DFT results

| Compound | System | Method | Remark | Result |
|---|---|---|---|---|
| a-SiO2 with an OH site density of 4.1 sites/nm² | reaction O-H* + MoO2Cl2 → O-MoO2Cl* + HCl at a full inhibitor layer of methanesulfonic acid (bound by MeSO3H + OH* → CH3SO3* + H2O; 3.4 per nm²), 1.45 nm² supercell, gas pressure 10 Pa | transition-state theory on HSE06-D3(BJ)//r²SCAN+rVV10 | not checked against measurements; one patch of a glass that a learned potential made; the slab has a lower form; with estimated vibrations | log10(r_net / s⁻¹) per site at 250 °C, competing reactions neglected -15.5; log10(r_net / s⁻¹) per site at 400 °C, competing reactions neglected -12.1; log10(r_net / s⁻¹) per site at 550 °C, competing reactions neglected -9.9 |
| a-HfO2 with an OH site density of 6.7 sites/nm² | reaction Ru(tmm)(CO)3 → Ru(tmm)(CO)2* + CO (Ru(tmm)(CO)3 = tricarbonyl(trimethylenemethane)ruthenium) at a full inhibitor layer of (dimethylamino)trimethylsilane (bound by SiMe3(NMe2) + H* → SiC3H9* + C2H7N; 2.5 per nm²), 1.19 nm² supercell, gas pressure 10 Pa | transition-state theory on rev-vdW-DF2//r²SCAN+rVV10 | not checked against measurements; a higher saddle may lie on the way; an unconfirmed saddle; one patch of a glass that a learned potential made; the separated products may be too high; with estimated vibrations | log10(r_net / s⁻¹) per site at 150 °C, competing reactions neglected -30.6; log10(r_net / s⁻¹) per site at 250 °C, competing reactions neglected -24.9; log10(r_net / s⁻¹) per site at 350 °C, competing reactions neglected -20.9 |
| clean (100)-oriented TiN surface | reaction [C2H6N]* + Ru(chd)(CO)3 → [C2H6N]Ru(chd)(CO)2* + CO (Ru(chd)(CO)3 = tricarbonyl(1,3-cyclohexadiene)ruthenium) at a full inhibitor layer of bis(dimethylamino)dimethylsilane (bound by SiMe2(NMe2)2 → SiC4H12N* + C2H6N*; 1.1 per nm²), less one molecule per cell,, 1.78 nm² supercell, gas pressure 10 Pa | transition-state theory on r²SCAN+rVV10 | not checked against measurements; from a constrained structure, not a true saddle; with estimated vibrations | log10(r_net / s⁻¹) per site at 150 °C, competing reactions neglected -14.5; log10(r_net / s⁻¹) per site at 250 °C, competing reactions neglected -12.2; log10(r_net / s⁻¹) per site at 350 °C, competing reactions neglected -10.5 |
| NH2/NH-terminated amorphous Si3N4 (4.3 NH2/nm², 4.3 NH/nm²) | reaction [C5H9O2]* + Ru(tmm)(CO)3 → [C5H9O2]Ru(tmm)(CO)2* + CO (Ru(tmm)(CO)3 = tricarbonyl(trimethylenemethane)ruthenium) at a full inhibitor layer of pivalic acid (bound by tBuCOOH + NH2* → C5H9O2* + NH3; 3.4 per nm²), less one molecule per cell,, 1.16 nm² supercell, gas pressure 10 Pa | transition-state theory on r²SCAN+rVV10 | not checked against measurements; its edge-sharing tetrahedra may be unusually reactive; one patch of a glass that a learned potential made; the slab has a lower form; with estimated vibrations | log10(r_net / s⁻¹) per site at 150 °C, competing reactions neglected -14.9; log10(r_net / s⁻¹) per site at 250 °C, competing reactions neglected -12.1; log10(r_net / s⁻¹) per site at 350 °C, competing reactions neglected -10.2 |
| a-Al2O3 with an OH site density of 7.2 sites/nm² | reaction [C6H5N]H* + Hf(NMe2)4 → [C6H5N]Hf(NMe2)3* + HNMe2 (Hf(NMe2)4 = tetrakis(dimethylamido)hafnium) at a full inhibitor layer of aniline (bound by aniline + OH* → C6H6N* + H2O; 4.5 per nm²), 1.11 nm² supercell, gas pressure 10 Pa | transition-state theory on HSE06-D3(BJ)//r²SCAN+rVV10 | not checked against measurements; from a constrained structure, not a true saddle; one patch of a glass that a learned potential made; the final products' energy is unknown; the slab has a lower form; with estimated vibrations | log10(r_net / s⁻¹) per site at 150 °C, competing reactions neglected -60.4; log10(r_net / s⁻¹) per site at 250 °C, competing reactions neglected -49.9; log10(r_net / s⁻¹) per site at 350 °C, competing reactions neglected -42.7 |
| clean W(110) | reaction Hf(NEtMe)4 → C12H31HfN4* + H* (by C-H scission; Hf(NEtMe)4 = tetrakis(ethylmethylamido)hafnium) at a full inhibitor layer of butanal (bound by butanal → C4H7O* + ½ H2; 4.0 per nm²), 1.48 nm² supercell, gas pressure 10 Pa | transition-state theory on optB88-vdW//r²SCAN+rVV10 | not checked against measurements; an unconfirmed saddle; assumes that the H is carried off; with estimated vibrations | log10(r_net / s⁻¹) per site at 150 °C, competing reactions neglected -20.0; log10(r_net / s⁻¹) per site at 250 °C, competing reactions neglected -17.6; log10(r_net / s⁻¹) per site at 350 °C, competing reactions neglected -15.9 |
| bare Ru(0001) | reaction Si(OH)(OtBu)3 → Si(OtBu)3* + OH* (Si(OH)(OtBu)3 = tris(tert-butoxy)(hydroxy)silane), 1.01 nm² cell, gas at 10 Pa | transition-state theory on r²SCAN+rVV10 | this method missed its lab check on sticking probabilities; a lower path may exist; crowded by its periodic images; the product can fall back, so it assumes a further step that takes 1 s; with estimated vibrations | log10(r_net / s⁻¹) per site at 150 °C, competing reactions neglected 1.5; log10(r_net / s⁻¹) per site at 250 °C, competing reactions neglected 1.8; log10(r_net / s⁻¹) per site at 350 °C, competing reactions neglected 0.9; log10(r_net / s⁻¹) per site at 450 °C, competing reactions neglected -1.2 |
| clean Cu(111) | reaction Ru(tmm)(CO)3 → Ru(tmm)(CO)2* + CO* (Ru(tmm)(CO)3 = tricarbonyl(trimethylenemethane)ruthenium) at a full inhibitor layer of ethanethiol (bound by EtSH → C2H5S* + ½ H2; 6.1 per nm²), 1.48 nm² supercell, gas pressure 10 Pa | transition-state theory on r²SCAN+rVV10 | not checked against measurements; a surface atom is drawn up, over an unknown barrier; no saddle was found; the product can fall back, so it assumes a further step that takes 1 s; the products lie above the transition state; with estimated vibrations | log10(r_net / s⁻¹) per site at 150 °C, competing reactions neglected -30.2; log10(r_net / s⁻¹) per site at 250 °C, competing reactions neglected -27.0; log10(r_net / s⁻¹) per site at 350 °C, competing reactions neglected -24.7 |
| Si0.5Ge0.5(100)-(2×1), with one H on each dimer atom | reaction Si2H6 → SiH2(SiH3)* + H* (opening one of the surface's Si-Ge bonds), 1.22 nm² cell, gas at 10 Pa | transition-state theory on rev-vdW-DF2//r²SCAN+rVV10 | this method missed its lab check on sticking probabilities; one random arrangement of the alloy; with estimated vibrations | log10(r_net / s⁻¹) per site at 150 °C, competing reactions neglected -17.3; log10(r_net / s⁻¹) per site at 250 °C, competing reactions neglected -13.7; log10(r_net / s⁻¹) per site at 350 °C, competing reactions neglected -11.3; log10(r_net / s⁻¹) per site at 450 °C, competing reactions neglected -9.7 |
| Si(100)-2×1:H, with a single H on every dimer atom | reaction Si-H* + AsH3 → Si-AsH2* + H2, 1.18 nm² supercell, gas pressure 10 Pa | transition-state theory on HSE06-D3(BJ)//r²SCAN+rVV10 | r2SCAN+rVV10 missed its lab check on sticking probabilities; with estimated vibrations | log10(r_net / s⁻¹) per site at 150 °C, competing reactions neglected -19.2; log10(r_net / s⁻¹) per site at 250 °C, competing reactions neglected -15.2; log10(r_net / s⁻¹) per site at 350 °C, competing reactions neglected -12.5; log10(r_net / s⁻¹) per site at 450 °C, competing reactions neglected -10.5 |
| bare Mo(110) | reaction [C4H7O]* + MoCl5 → Cl* + [C4H7O]MoCl4* at a full inhibitor layer of butanal (bound by butanal → C4H7O* + ½ H2; 5.9 per nm²), 1.54 nm² cell, gas at 10 Pa | transition-state theory on rev-vdW-DF2//r²SCAN+rVV10 | not checked against measurements; each molecule is taken to wait as the bound ion; no saddle was found; the adsorbed precursor is ionized, so this holds only at about one per cell; the product can fall back, so it assumes a further step that takes 1 s; the products lie above the transition state; with estimated vibrations | log10(r_net / s⁻¹) per site at 250 °C, competing reactions neglected -19.5; log10(r_net / s⁻¹) per site at 400 °C, competing reactions neglected -18.3; log10(r_net / s⁻¹) per site at 550 °C, competing reactions neglected -17.6 |
| OH-terminated a-MoO3 (4.1 OH/nm²) as a model for molybdenum native oxide | reaction O-H* + SiMe3(NMe2) → O-SiMe3* + HNMe2 (SiMe3(NMe2) = (dimethylamino)trimethylsilane), 1.46 nm² supercell, gas pressure 10 Pa | transition-state theory on optB88-vdW//r²SCAN+rVV10 | r2SCAN+rVV10 missed its lab check on sticking probabilities; a lower, reacted state exists; an electron probably moves on adsorption; from a constrained structure, not a true saddle; one patch of a glass that a learned potential made; the adsorbed molecule is an ion; with estimated vibrations | log10(r_net / s⁻¹) per site at 150 °C, competing reactions neglected 3.6; log10(r_net / s⁻¹) per site at 250 °C, competing reactions neglected 2.4; log10(r_net / s⁻¹) per site at 350 °C, competing reactions neglected 1.6; log10(r_net / s⁻¹) per site at 450 °C, competing reactions neglected 1.0 |
| clean Co(0001) | reaction [C5H7O2]* + MoCl5 → Cl* + [C5H7O2]MoCl4* at a full inhibitor layer of acetylacetone (enol) (bound by Hacac → C5H7O2* + ½ H2; 2.7 per nm²), 1.47 nm² supercell, gas pressure 10 Pa | transition-state theory on rev-vdW-DF2//r²SCAN+rVV10 | not checked against measurements; each molecule is taken to wait as the bound ion; from a constrained structure, not a true saddle; the adsorbed precursor is ionized, so this holds only at about one per cell; the product can fall back, so it assumes a further step that takes 1 s; the rate leaves out the wait in a deeper state, so may be far too fast; the top may be a constrained point on the way into the layer; with estimated vibrations | log10(r_net / s⁻¹) per site at 250 °C, competing reactions neglected -5.6; log10(r_net / s⁻¹) per site at 400 °C, competing reactions neglected -6.1; log10(r_net / s⁻¹) per site at 550 °C, competing reactions neglected -7.5 |